Computed values

| compound | symmetry | case | method | remark | result |
|---|---|---|---|---|---|
| amorphous SiO2 with a surface OH density of 4.1 nm⁻² | - | reaction (O)2AlCl* + H2O → (O)2Al(OH)* + HCl (co-reactant's ligand exchange; following O-H* + AlCl3 → O-AlCl2* + HCl and then O-H* + O-AlCl2* → (O)2AlCl* + HCl; the grafted Al is bonded to two O and one OH of the surface), in-plane supercell area of 1.45 nm² | r2SCAN+rVV10 | includes a rearrangement of the surface; one patch of a glass that a learned potential made | zero-point vibrational energy (ZPVE) correction to the adsorption energy prior to reaction 0.13 eV |
| Ru(CH2CHCHCH2)(PhEt) adsorbed on Ru(10-15) precovered with 1.2 PhEt per nm² | - | 1.69 nm² cell, PhEt: ethylbenzene | rev-vdW-DF2 | an adsorbate's ring lies on the surface, and has nearly left its metal | shortest adsorbate-surface Ru-Ru bond length 2.49 Å; minimum bond length from adsorbed-species carbon to surface ruthenium 2.14 Å; length of the longest C-C bond within the adsorbed species 1.53 Å; longest Ru–C bond in the adsorbed species 2.27 Å |
| diamond-cubic Ge | Fd-3m | S_Ge-Al_Ge associate, at the measured lattice, charge 0, spin 1/2, about C3v symmetry, nucleus: Ge with 4 Ge at 2.45 to 2.46 Å, 2.45 Å from the atom with the most spin, mean of 6 alike | PBEsol on HSE06 geometries | the cell is far too small for this state; sensitive to the k-mesh; the isotropic part lacks core polarization | ⁷³Ge isotropic HF parameter a -6.74 MHz; ⁷³Ge dipolar hyperfine constant T (A∥ = a_iso + 2T) -0.30 MHz |
| amorphous In-Ga oxide (In:Ga = 1:1) | - | In atom (bonded to 5 O; 3.64 Å from the defect) at an O vacancy (charge +2; the missing O was bonded to 1 In and 2 Ga; nearest metals Ga at 1.9 Å, Ga at 2.1 Å, In at 2.4 Å, In at 3.4 Å and In at 3.6 Å) | DFT (r2SCAN) | such values missed their lab check, which had only other elements; a learned potential made the glass | QCC C_Q for In-115 149 MHz; asymmetry parameter η of the electric field gradient tensor 0.27 |